DFT results

Br3 K1 Sr1 in P4/mbm, using the KSrCl$_{3}$ cell parameters
functional: HSE06@PBE
calculated electronic band gap: 5.19 eV